Q: What does PBEsol+SOC give for D019 WCo3 (P63/mmc) (-3% biaxial strain in the (0001) plane)?
A: The total magnetic moment per atom is 0.16 Bohr magnetons per atom.

Q: What does PET-OMat-S (machine-learned potential) give for InGa₃P₃As (P3m1)?
A: The direction-averaged lattice contribution to the thermal conductivity at room temperature is 29.85 W/(m K), the lattice thermal conductivity perpendicular to the c axis at room temperature is 32.34 W/(m K), the lattice thermal conductivity parallel to c (300 K) is 24.86 W/(m K) and the direction-averaged lattice contribution to the thermal conductivity at room temperature with every element isotopically pure is 30.47 W/(m K).

Task: estimate the r²SCAN result for Zn₄SeS₂Te (Cm) (+1.2% strain applied along the [100] axis).
Answer: V/N 22.6 Å³/atom

Task: estimate the GGA-PBEsol result for Nb3CoAl3Si2 (P-62m).
Answer: elastic tensor component C33 250.8 GPa, elastic tensor component C44 127.6 GPa, Poisson's ratio (Voigt–Reuss–Hill average) 0.292, polycrystalline longitudinal elastic wave velocity v_l 6.972 km s⁻¹, isotropic aggregate V_S 3.782 km s⁻¹ and elastic Debye temperature θ_D 515.7 K

Task: estimate the GGA-PBEsol result for Lu₂C₃N₆ (R32).
Answer: calculated energy band gap 3.61 eV

Q: What does PET-OMat-S (machine-learned potential) give for Mg₆Zn₂N (Fm3̄m)?
A: The ΔE_f is -0.25 eV atom⁻¹.

Task: estimate the GGA-PBEsol result for trilithium arsenide (P6₃/mmc).
Answer: direction-averaged lattice contribution to the thermal conductivity at room temperature 3.066 W/(m K), lattice thermal conductivity perpendicular to the c axis at room temperature 3.088 W/(m K), lattice thermal conductivity parallel to c (300 K) 3.022 W/(m K) and direction-averaged lattice contribution to the thermal conductivity at room temperature with every element isotopically pure 3.079 W/(m K)

Task: estimate the LDA result for InTaF6 (R-3m).
Answer: V/N 14.8 Å³/atom

Task: estimate the optB88-vdW result for Zr₂Nb₅ (R3̄m).
Answer: calculated energy band gap 0.00 eV

Q: What does r²SCAN give for Hg₂Cd₃S₃Te₂ (R3m)?
A: The lowest optical phonon frequency at Γ (imaginary shown as negative) is 15.89 cm⁻¹.

Q: What does HSE give for Cu2AlGaTe4 (I-4) (remark: doubtful: it includes the strain energy of another functional's geometry)?
A: The formation energy referenced to the I4̄2d phases of CuAlTe₂ and CuGaTe₂ is 0.580 meV atom⁻¹.

Q: What does MS0 give for B₃PAsSb (Imm2)?
A: The conduction-band effective mass is 0.35 m₀.

Q: What does HSEsol give for CaReF6 (R-3) (+2% biaxial strain in the (11-20) plane, other dimensions held) (remark: without LO-TO splitting)?
A: The maximum zone-center phonon frequency (no LO-TO splitting) is 669 cm⁻¹.

Q: What does r²SCAN give for Hg2Zn2SeTe3 (P-4m2)?
A: The calculated minimum direct band gap is 0.232 eV.

Task: estimate the r²SCAN result for GaAl₃BP₅ (R3m) (biaxially strained by +1% in the (0001) plane) (remark: doubtful).
Answer: static dielectric constant κ 10.4

Q: What does GGA-PBEsol give for NbRhCo₄ (F4̄3m)?
A: The lowest optical phonon frequency at Γ (imaginary shown as negative) is 101.5 cm⁻¹.

Q: What does DD-r2SCANH give for orthorhombic potassium metaniobate (biaxially strained by +0.8% in the (010) plane)?
A: The calculated minimum direct band gap is 5.015 eV.

Task: estimate the r²SCAN result for K₂YO₆Br (Fm3̄m).
Answer: density 4.396 g/cm3, average distance from each atom to its closest neighbor 2.044 Å, lattice parameter a 8.032 Å and average nearest-neighbor distance at the 6-coordinate Br site 1.787 Å

Task: estimate the HSE03 result for AgCu₂Sn₂ (P6̄m2).
Answer: DOS near E_F (about ±0.2 eV) 0.324 states/eV per atom

Task: estimate the r²SCAN result for RhSn₂ (Fm3̄m).
Answer: DOS near E_F (about ±0.2 eV) 0.362 states/eV per atom, mean Fermi speed 8.924 10⁵ m/s, Drude plasma energy ħω_p averaged over directions 6.176 eV and product of resistivity and electron mean free path, averaged over directions 12.23 10⁻¹⁶ Ω m²

Q: What does GGA-PBEsol give for Ti₂Ni₃ (C2/m) (lattice fixed to that of Ti₂Pt₃)?
A: The lowest optical phonon frequency at Γ (imaginary shown as negative) is 76.51 cm⁻¹.

Task: estimate the r2SCAN+rVV10 result for BaRhCoP₂ (I4̄m2) (lattice fixed to that of BaRhCoAs₂).
Answer: total magnetic moment per atom 0.20 Bohr magnetons per atom

Task: estimate the rVV10 result for ZrTi2SSe5 (P3m1) (remark: without LO-TO splitting).
Answer: maximum zone-center phonon frequency (no LO-TO splitting) 306 cm⁻¹

Task: estimate the WC result for LiBaInSb₂ (I4̄m2).
Answer: calculated energy band gap 0.00 eV